First-principles data

Ni$_7$AuIn$_4$ in #187 by MACE-MPA-0 (machine-learned potential) => heat of formation 0.02 eV/atom
fluorite-type AuIn$_2$ by LDA => heat of formation -0.30 eV/atom [measured: formation enthalpy = -18 kcal/mol, or -0.26 eV/atom (298.15 K)]
Hf3Nb4 in Fmm2 by PBE => heat of formation 0.10 eV/atom
ThCu2Sn2 in P4/nmm by PET-MAD-S 1.6 (machine-learned potential) => heat of formation -0.36 eV/atom
Hf$_2$Ge$_2$SeS in #99 by rSCAN (remark: doubtful: it includes the strain energy of another functional's geometry) => heat of formation -1.11 eV/atom
Mg$_2$CdWTe$_6$ in #44 by TPSS (remark: doubtful: it includes the strain energy of another functional's geometry) => heat of formation -0.10 eV/atom
TiGeO$_4$ in #65 by LDA (remark: doubtful: it includes the strain energy of another functional's geometry) => heat of formation -2.85 eV/atom
WMoSe$_2$S$_2$ in #187 by PBE+D3(BJ) => heat of formation -0.78 eV/atom
TiSnO$_4$ in #30 by rSCAN => heat of formation -2.62 eV/atom
NbReS4, sheet by PBEsol => heat of formation -1.00 eV/atom
Zr$_2$MoWSi$_8$ in #21 by PBE => heat of formation -0.42 eV/atom
PtNi3Ga4 in R3 by PBE => heat of formation -0.46 eV/atom
Pb$_2$BiTaO$_6$ in #123 by revPBE (remark: doubtful: it includes the strain energy of another functional's geometry) => heat of formation -1.37 eV/atom
HgO in P3221 by LDA (remark: doubtful: it includes the strain energy of another functional's geometry) => heat of formation -0.51 eV/atom [measured: formation enthalpy = -0.469 eV/atom (yellow, hexagonal)]
Na$_3$LiI$_4$ in #215 by LDA => heat of formation -1.45 eV/atom
Sr$_2$HfSnO$_6$ in #12 by PBE (remark: doubtful: it includes the strain energy of another functional's geometry) => heat of formation -2.79 eV/atom
Rb$_4$VS$_4$ in #215 by revPBE (remark: doubtful: it includes the strain energy of another functional's geometry) => heat of formation -1.01 eV/atom
SiIn in F-43m by PET-MAD-S 1.6 (machine-learned potential) => heat of formation 0.49 eV/atom
LaLiGa$_3$ in #119 by PBEsol (remark: doubtful: it includes the strain energy of another functional's geometry) => heat of formation -0.55 eV/atom
Al$_2$SeS, 2D slab by PET-OMat-S (machine-learned potential) => heat of formation -0.79 eV/atom
Cu$_3$VO$_4$ in #121 by PBE => heat of formation -1.18 eV/atom
Mg$_3$PbF$_8$ in #221 by PBEsol+D3 => heat of formation -3.36 eV/atom
Ge$_4$Si in #12 by PW91 (remark: doubtful: it includes the strain energy of another functional's geometry) => heat of formation 0.02 eV/atom
Hg3Zn5Se8 in P3m1 by PET-OMat-S (machine-learned potential) => heat of formation -0.49 eV/atom
Al3B3N5P in P3m1 by TPSS (remark: doubtful: it includes the strain energy of another functional's geometry) => heat of formation -0.33 eV/atom
WMoSe$_6$ in #123 by BLYP (remark: doubtful: it includes the strain energy of another functional's geometry) => heat of formation 0.12 eV/atom
Mg$_3$SnO in #221 by PBE => heat of formation -1.03 eV/atom
Mo$_2$GaC MAX phase in #194 by rVV10 => heat of formation -0.09 eV/atom
LaInN2 in P4/mmm by PBEsol => heat of formation -0.47 eV/atom
CoAg in P-6m2 by PBE => heat of formation 0.45 eV/atom
minrecordite (CaZnC$_2$O$_6$) by PBE (remark: doubtful: it includes the strain energy of another functional's geometry) => heat of formation -1.85 eV/atom
MgSnGe$_2$O$_7$ in #5 by r2SCAN => heat of formation -2.07 eV/atom